Within rev-vdW-DF2//r2SCAN+rVV10, SiH(NMe2)3 adsorbed on bare α-quartz SiO2(0001), closed by siloxane bridges (undissociated, 0.70 molecules/nm²) (remark: not checked against measurements) is found to have an adsorbate binding energy Eb (more negative = stronger binding) of -0.47 eV.